{"formula": "Ag3NbSe4", "sg": "P-43m", "xc": "r2SCAN with spin-orbit coupling", "split-off energy of the valence edge in r2SCAN [eV]": 0.065, "spin splitting at the valence edge in r2SCAN [meV]": 0.000, "spin splitting at the conduction edge in r2SCAN [meV]": 0.000, "Rashba coefficient of the conduction edge in r2SCAN [eV Å]": 0.03, "valley splitting of the valence edge in r2SCAN [meV]": 0.000}